At the HSE06 level, tetragonal Cs₄GaI₅ (space group I4, no. 79) shows a theoretical Eg of 4.2 eV.